First-principles data

Formula  Space group  Method  Result
Ti4SiCN  #36  r²SCAN  crystal density 4.710 g/cc; average nearest-neighbor distance 2.158 angstrom; a-axis lattice constant 3.132 angstrom; cell length b 10.26 angstrom; unit-cell parameter c 10.78 angstrom; average nearest-neighbor distance around N (CN = 6) 2.124 angstrom
Ge5Se5S  #8  PBEsol  crystal density 5.559 g/cc; average nearest-neighbor distance 2.592 angstrom; a-axis lattice constant 6.601 angstrom; cell length b 11.38 angstrom; unit-cell parameter c 6.677 angstrom; β (conventional cell) 109.8 degrees